When a Ga atom (bonded to 4 O; to 5 O without the defect; 3.80 Å from the defect) at interstitial H (charge -1; as H on metal; nearest metals Ga at 1.5 Å, Ga at 2.9 Å, Ga at 2.9 Å, Ga at 3.0 Å and Ga at 3.3 Å) in non-crystalline Ga2O3 is calculated with HSE06 on r2SCAN geometries (remark: such values missed their lab check; a learned potential made the glass; usually not the lowest form at this charge), the ⁷¹Ga quadrupolar coupling constant C_Q is 10.6 MHz. When a Ga atom (bonded to 5 O; 3.54 Å from the defect) at interstitial H (charge +1; as a hydroxyl; nearest metals Ga at 2.3 Å, Ga at 2.5 Å, In at 3.2 Å, Ga at 3.4 Å and In at 3.5 Å) in a-InGaZnO4 (cooling rate 270 K/ps) is calculated with HSE06 on r2SCAN geometries (remark: such values missed their lab check; a learned potential made the glass; includes a lasting rearrangement of the glass), the ⁷¹Ga quadrupolar coupling constant C_Q is 19.3 MHz. When a Ga atom (bonded to 4 O; 2.37 Å from the defect) at interstitial H (charge -1; as a hydroxyl; nearest metals Ga at 2.4 Å, Ga at 2.4 Å, In at 2.6 Å, In at 2.6 Å and Ga at 3.0 Å) in In-Ga-Zn oxide (amorphous, 1:3:2 metal atomic ratio) is calculated with LAK on r2SCAN geometries (remark: such values missed their lab check; a learned potential made the glass; it may ionize in a larger cell; metals trap two of the electrons, and in HSE06 such forms are almost never as stable as charge +1), the ⁷¹Ga quadrupolar coupling constant C_Q is 17.8 MHz.